DFT-PBEsol predicts that tetragonal AlTa2O6(001) (P4_2/mnm, No. 136) (17.9-Å-thick slab) has an electron affinity of 4.26 eV.